## Ta7Fe6 [R-3m]
r2SCAN meta-GGA results
bulk modulus: 202 GPa